## protonolysis reaction Rh(CH$_2$CHCH$_2$)$_3$(g) + HI(g) → Rh(CH$_2$CHCH$_2$)$_2$I(g) + CH$_3$CHCH$_2$(g)
ωB97M-V//ωB97X-D3(BJ) results
remark: this method missed its lab check on activation energies
activation enthalpy at 298 K relative to the separated reactants on the singlet surface: 30.7 kJ mol⁻¹

## isolated neutral F–Na diatomic system, lowest-energy state found, with respect to the isolated atoms
scalar-relativistic MP2 results
remark: not checked against measurements
interaction energy ΔE$_{int}$ at 0.1 Å: 7567.7 eV
interaction energy ΔE$_{int}$ at 0.15 Å: 3916.3 eV
interaction energy ΔE$_{int}$ at 0.2 Å: 2367.7 eV
interaction energy ΔE$_{int}$ at 0.25 Å: 1549.9 eV
interaction energy ΔE$_{int}$ at 0.3 Å: 1047.6 eV
interaction energy ΔE$_{int}$ at 0.35 Å: 721.8 eV

## Σ21 (111) twist grain boundary in fluorite CoSi2
r2SCAN + Landauer transport results
remark: this method missed its lab check on pure metals' clean boundaries
ASR (area-specific resistance): 1.87 fΩ m²
mean probability of electron backscattering at the interface: 60.6 %
Landauer conductance per unit cross-sectional area: 0.3250 ×10¹⁵ S/m²

## otherwise H-covered Si(110), reaction GeH3* + H* → GeH2* + H2(g) (elimination from an adsorbed fragment; the group's H leaves with the other site's H) at two bonded surface atoms (Si-GeH3 and Si-H), 1.25 nm² cell
transition-state theory on HSE06-D3(BJ)//r2SCAN+rVV10 with a ωB97M-V cluster correction results
remark: not checked against measurements; may be too high, as the path was followed without spin
log₁₀ of the first-order rate constant for barrier crossing at 400 °C, in s⁻¹: -6.9
log₁₀ of the first-order rate constant for barrier crossing at 600 °C, in s⁻¹: -2.3
log₁₀ of the first-order rate constant for barrier crossing at 800 °C, in s⁻¹: 0.6
log₁₀ of the first-order rate constant for barrier crossing at 1000 °C, in s⁻¹: 2.6

## α-AlF3(11-20), reaction Al* + PMe3(g) → Al(PMe3)* at a top Al atom (originally bonded to 5 F), 1.39 nm² cell
ωB97M-V//r2SCAN+rVV10 results
remark: not checked against measurements
energy change on ligand uptake: -1.70 eV

## w-Al$_{0.83}$Sc$_{0.17}$N:Gd with Gd at 16.7% of cation sites, zero stress, one Al$_{32}$Sc$_8$Gd$_8$N$_{48}$ special quasirandom structure (SQS)
r2SCAN+rVV10 results
mass per unit volume: 4.498 g/cc
effective polar phonon wavenumber perpendicular to c: 562 cm^-1
effective frequency of polar phonons polarised along c: 476 cm^-1

## amorphous Ga-Zn oxide (Ga:Zn = 1:1), Ga atom (bonded to 4 O at 1.84 to 1.90 Å), defect-free, quenched sample 1
HSE06 on r2SCAN geometries results
remark: such values missed their lab check; a learned potential made the glass
⁷¹Ga quadrupole coupling constant (C_Q): 7.5 MHz

## zinc-blende ZnTe, Sn-for-Zn substitution, using elemental reference phases for the atomic chemical potentials
rev-vdW-DF2 with HSE06 band edges results
remark: not checked against measurements
defect formation energy E^f for a mid-gap Fermi level: 1.70 eV
preferred defect charge q with the electron chemical potential at mid-gap: 0.00 e

## dangling bond on a germanium atom with two Ge and one O nearest neighbors, in the vicinity of the Al$_2$O$_3$/Ge(001) interface, 0.3 Å into the Ge from interface 2, the lower (001) face of Ge against Al2O3, total charge +1, reaction: among the atoms of Ge-H + H in a bond of the channel, a step that breaks Ge-H, Ge-H, Ge-H and O-Al and forms Ge-H, Ge-Ge and O-H
r2SCAN meta-GGA results
remark: one path at one site in one model; a more direct path may be much lower; more than one step, with one saddle converged; only H's modes are counted; not checked against measurements
zero-point vibrational energy (ZPVE) correction to the forward barrier height, with H: -0.080 eV
zero-point energy correction to the forward activation energy, with deuterium: -0.056 eV
zero-point energy correction to the reverse barrier for hydrogen: -0.193 eV
ΔZPE of the reverse barrier with deuterium: -0.136 eV
zero-point vibrational energy (ZPVE) correction to the energy of reaction, with H: 0.113 eV
change in reaction energy due to zero-point energy, deuterated: 0.080 eV

## P_Si substitutional defect at the coincidence-site interface of tetragonal-phase WSi$_2$(110) and Ti-terminated TiN(111), substitutional at the most loosely packed Si site, 0.71 nm² per solute, 4:9 supercell matching, rotation 0.2°, in-plane strain in TiN of 1.2% and 0.4%
r2SCAN meta-GGA results
remark: not checked against measurements; an idealized interface, with no sites tried inside the TiN
E$_{seg}$ vs. substitutional solute in bulk WSi$_2$ (E$_{seg}$ < 0: segregation favored): -0.33 eV

## amorphous indium gallium zinc oxide with an atomic ratio of In:Ga:Zn = 2:1:1, Zn atom (bonded to 4 O; to 5 O without the defect; 3.72 Å from the defect) at an O vacancy holding one H (charge +1; as H on metal; the missing O was bonded to 1 In, 1 Ga and 1 Zn; nearest metals Zn at 1.7 Å, In at 2.1 Å, Ga at 2.5 Å, Ga at 3.0 Å and Zn at 3.6 Å)
LAK on r2SCAN geometries results
remark: such values missed their lab check; a learned potential made the glass; includes a lasting rearrangement of the glass
zinc-67 quadrupolar coupling C_Q: -22.3 MHz

## gas-phase dissociative ionization e⁻ + HfCpF3 → HfF3 + Cp⁺ + 2 e⁻
B2GP-PLYP-D3(BJ)//ωB97X-D3(BJ) results
remark: not checked against measurements
thermochemical threshold E$_{th}$(0 K): 12.67 eV

## w-Al$_{0.83}$Sc$_{0.17}$N:Y with Y at 4.17% of cation sites, zero stress, single Al$_{38}$Sc$_8$Y$_2$N$_{48}$ SQS, monodomain state
GGA-PBEsol results
remark: not checked against measurements
elastic stiffness coefficient c11 (Voigt notation): 311 GPa
elastic stiffness coefficient c12 (Voigt notation): 141 GPa
elastic stiffness coefficient c13 (Voigt notation): 124 GPa
elastic stiffness coefficient c33 (Voigt notation): 249 GPa
elastic stiffness coefficient c44 (Voigt notation): 94 GPa

## Rh in Fm-3m, interstitial He at the coherent twin boundary on (111)
r2SCAN meta-GGA results
Bader charge of He at the lowest-energy site in the fault: -0.08 e
d$_{NN}$(He), lowest-energy fault site: 1.787 Å
helium Bader net charge away from the fault (bulk-like site): -0.10 e
nearest-neighbor distance of He far from the fault: 1.803 Å
relaxation volume at a bulk-like site far from the fault plane: 7.5 Å^3

## hexagonal La2O3 in P-3m1, W migration by the interstitial mechanism, path: the lowest for long-range travel within one plane, charge +2
r2SCAN meta-GGA results
remark: not checked against measurements
minimum eigenvalue of ΔP$_{ij}$ = P$_{ij}$(saddle) − ⟨P$_{ij}$(ground state)⟩, averaged over orientations, P being the elastic dipole tensor (positive for expansion): 5.2 eV
ΔP$_2$ (ΔP$_1$ ≤ ΔP$_2$ ≤ ΔP$_3$), principal values of the saddle-point elastic dipole minus the orientation-averaged ground-state dipole, positive = expansive: 14.9 eV
largest principal value of the saddle-point elastic dipole tensor relative to the orientationally averaged ground-state dipole tensor (positive for lattice expansion): 31.2 eV

## parallel bilayer of BN in Ab Ab stacking, with +2% biaxial strain applied, stacking notation starts at the bottom, capitals mark anions
DFT-LDA results
remark: not checked against measurements
energy relative to Ab Bc stacking: 28.68 meV per unit cell
interlayer distance between facing atomic planes: 3.602 Å

## the reaction Mo(N(CH3)2)(NH)* → Mo(HN(CH3)2)N* on Mo/N-terminated β-Mo2N(001)
r2SCAN+rVV10//rev-vdW-DF2 results
remark: the same calculation in rev-vdW-DF2 missed its lab check
activation barrier relative to the adsorbed reactant: 2.37 eV

## Ge-doped tetragonal ZrO$_2$ (P42/nmc) with 6.25% of the cation sites substituted, epitaxially strained to the (111) plane of the polar phase at 0% biaxial strain, in its own lowest-energy orientation, single Zr$_{30}$Ge$_2$O$_{64}$ SQS
r2SCAN+rVV10 results
unit-cell volume per cation site: 33.55 Å^3
half the trace of the in-plane stress tensor (tensile positive): 0.4 GPa

## extra calcium atom in a bond-switched, ordinary-density glassy SiO$_2$ model, averaged over the lowest-energy site in each cell
r2SCAN meta-GGA results
remark: not checked against measurements; the glass is a bond-switching model
charge-state transition level (+2/0) referenced to the VBM: 3.84 eV

## amorphous Si$_3$N$_4$ with 4.3×10¹⁴ cm⁻² NH$_2$ and 4.3×10¹⁴ cm⁻² NH, reaction Si(nBu)(OH)3 → C4H11O3Si* + H* (by O-H scission, opening one of the surface's Si-N bonds; Si(nBu)(OH)3 = butyltrihydroxysilane), A = 1.16 nm², P = 10 Pa
transition-state theory on rev-vdW-DF2//r2SCAN+rVV10 results
remark: this method missed its lab check on sticking probabilities; crowded by its periodic images; its edge-sharing tetrahedra may be unusually reactive; one patch of a glass that a learned potential made; the slab has a lower form
Arrhenius E$_a$ of the reaction from the adsorbed state at 250 °C: 0.95 eV
log10 of the first-order rate constant for reaction of the adsorbed species, in s⁻¹, at 250 °C: 3.2
log10(k_−1/s⁻¹) for the reverse step at 250 °C: -1.3
log₁₀ of the forward reaction rate per surface site (s⁻¹) at 250 °C, back reaction ignored: -1.0

## amorphous Ga-Zn-O with Ga:Zn = 1:2, O atom (neighbours Ga at 1.86 Å (which has 4 O), Zn at 2.01 Å (3 O), Zn at 2.05 Å (4 O), Zn at 2.15 Å (4 O); 2.57 Å from the defect) at an O vacancy holding one H (charge -1; as H on metal; the missing O was bonded to 1 Ga and 3 Zn; nearest metals Zn at 1.5 Å, Zn at 1.6 Å, Zn at 1.8 Å, Zn at 2.0 Å and Zn at 3.3 Å)
HSE06 on r2SCAN geometries results
remark: such values missed their lab check; a learned potential made the glass; metals trap two of the electrons, and in HSE06 such forms are almost never as stable as charge +1
NQCC C_Q for ¹⁷O: -2.65 MHz
asymmetry η$_Q$ of the quadrupole coupling tensor: 0.23

## hydroxylated (101) surface of α-cristobalite SiO$_2$, 4.9 OH nm⁻², all single silanols, reaction O-H* + SiMe3Cl → O-SiMe3* + HCl (first ligand exchange), surface supercell of 1.63 nm²
transition-state theory on ωB97M-V//r2SCAN+rVV10 results
remark: r2SCAN+rVV10 missed its lab check on barriers
lg(r/s⁻¹) per free surface site, gas → TS, 1 Torr, 100 °C: -7.1
lg(r/s⁻¹) per free surface site, gas → TS, 1 Torr, 200 °C: -5.6
lg(r/s⁻¹) per free surface site, gas → TS, 1 Torr, 300 °C: -4.5
lg(r/s⁻¹) per free surface site, gas → TS, 1 Torr, 400 °C: -3.8
log10 of the rate constant in s⁻¹ from the adsorbed state at 100 °C: -2.6
log10 of the rate constant in s⁻¹ from the adsorbed state at 200 °C: 0.4

## splitting by H$_3$PO$_4$, with water as the solvent, of the Si–O bond in the SiH(SiH$_3$)$_2$-OH cluster used to model silicon, direct mechanism with no adduct intermediate, 3 additional explicit waters, etchant concentration 1 mol/L
ωB97M-V/SMD//B3LYP-D4 results
remark: this method missed its lab check
gas-phase electronic term ΔE‡_gas of the Gibbs energy of activation at 25 °C: -50.1 kJ mol⁻¹
continuum solvation correction ΔΔG_solv to the free-energy barrier at 25 °C: 49.7 kJ mol⁻¹
zero-point correction to the Gibbs free energy barrier at 25 °C: 2.2 kJ mol⁻¹
thermal enthalpy contribution to ΔG‡ at 25 °C: -1.9 kJ mol⁻¹
−TΔ‡S (25 °C): 58.2 kJ mol⁻¹

## an isolated pair of neutral N and Mg atoms, lowest electronic state found, classical scattering by the repulsive part of the potential, by centre-of-mass energy
scalar-relativistic LDA results
remark: not checked against measurements
transport cross-section σ$_{tr}$ at E = 100 eV: 1.71 Å²
transport cross-section σ$_{tr}$ at E = 300 eV: 0.869 Å²
transport cross-section σ$_{tr}$ at E = 1000 eV: 0.371 Å²
transport cross-section σ$_{tr}$ at E = 3000 eV: 0.134 Å²

## gaseous Hf(NMe2)
PBE0-D3(BJ) results
dipole moment of the molecule, μ: 1.43 D
HOMO eigenvalue: -4.12 eV
calculated HOMO–LUMO gap: 2.83 eV
zero point energy: 212.2 kJ mol⁻¹
absolute entropy at 298 K (standard state): 334 J/(mol K)
wavenumber of the strongest IR-active mode in the harmonic approximation: 2991 cm^-1

## monoclinic (P21/c) ZrO2 with Ge on 6.25% of the cation sites and uncompensated vacancies on 1.56% of the O sites, stress-free, one quasi-random Zr30Ge2O63 cell
GGA-PBEsol results
remark: not checked against measurements
ΔE relative to the polar Pca2_1 phase: -47.2 meV per formula unit

## Σ77 (645)[11-2] symmetric tilt grain boundary in CsCl-type RuAl
r2SCAN meta-GGA results
minimum Al-Al distance: 2.49 Å
min. Al-Ru interatomic distance, d$_{min}$: 2.33 Å
minimum Ru-Ru distance: 2.30 Å

## In_3 cluster adsorbed on Ta(110), no chemical reaction with the support
r2SCAN+rVV10 results
remark: this method missed its lab check
energy of the heaped or upright form less the flat-lying form: 1.05 eV

## bare Ru(0001), reaction HfCp(NMe2)3 → C11H22HfN3* + H* (by C-H scission; HfCp(NMe2)3 = (cyclopentadienyl)tris(dimethylamido)hafnium) at a full inhibitor layer of 2,2,6,6-tetramethyl-3,5-heptanedione (enol) (bound by Hthd → C11H19O2* + ½ H2; 1.9 per nm²), 1.57 nm² cell, gas at 10 Pa
transition-state theory on optB88-vdW//r2SCAN+rVV10 results
remark: not checked against measurements; a product has no bond to the surface, and might desorb; assumes that the H is carried off; with estimated vibrations
log10 of the site-normalised net rate (s⁻¹) at 150 °C, parallel reactions not considered: -22.5
log10 of the site-normalised net rate (s⁻¹) at 250 °C, parallel reactions not considered: -19.5
log10 of the site-normalised net rate (s⁻¹) at 350 °C, parallel reactions not considered: -17.5

## the reaction Ti(NH2)CpCl* → Ti(NH2)(Cp)* + Cl* on N/Ti-terminated TiN(100)
harmonic transition-state theory on r2SCAN+rVV10//rev-vdW-DF2 results
remark: the same calculation in rev-vdW-DF2 missed its lab check on barriers
log10(k$_1$/s⁻¹), forward step, T = 200 °C: 5.8
log10(k$_1$/s⁻¹), forward step, T = 300 °C: 7.0
log10(k$_1$/s⁻¹), forward step, T = 400 °C: 7.9
log₁₀(k_−1/s⁻¹), reverse step, per site with θ = 1 for each reacting adsorbate, T = 300 °C: 11.8

## single adatom of Ru on Cu(111) with one quarter of its top-layer sites taken by Pb
transition-state theory on r2SCAN+rVV10 results
remark: not checked against measurements; the adatom is metastable, as it's lower once it enters or rearranges the surface; functionals disagree on its spin; the added element's arrangement is assumed; the prefactor is assumed, and may be tenfold off
exchange rate per path with a surface atom at 25 °C: 9.9e-08 s⁻¹
exchange rate per path with a surface atom at 100 °C: 0.00080 s⁻¹
exchange rate per path with a surface atom at 250 °C: 23 s⁻¹
exchange rate per path with a surface atom at 400 °C: 6700 s⁻¹

## atomic Cl adlayer on Al/Sc-terminated Al$_3$Sc(111), A = 1.16 nm²
rev-vdW-DF2 results
work function for an areal density of 6.9 adsorbates per nm²: 4.94 eV
average Bader charge per adsorbate at a coverage of 6.9 nm⁻²: -0.80 e
work function for an areal density of 8.6 adsorbates per nm²: 5.18 eV
average Bader charge per adsorbate at a coverage of 8.6 nm⁻²: -0.77 e
work function for an areal density of 10.3 adsorbates per nm²: 5.23 eV
average Bader charge per adsorbate at a coverage of 10.3 nm⁻²: -0.77 e